First-principles data

r2SCAN+rVV10 gives the reaction In-O-H* + Sn(NMe2)4 → In-O-Sn(NMe2)3* + HNMe2 (next cycle's ligand exchange; following O-H* + InMe3 → O-InMe2* + CH4 and then O-InMe2* + H2O → O-InMe(OH)* + CH4 and then O-InMe(OH)* + H2O → O-In(OH)2* + CH4; the grafted In is bonded to one O and one OH of the surface) on α-cristobalite SiO2(101) with 4.9 single silanols per nm² (1.63 nm² cell) (remark: the starting surface has a lower form) a ΔZPE‡ relative to the adsorbed pre-reaction complex of -0.11 eV, a change in zero-point energy from the separated reactants to the transition state of -0.05 eV, a ΔE_ZPE for reactant adsorption before reaction of 0.06 eV and a zero-point energy correction to the reaction energy (separated reactants to separated products) of 0.02 eV.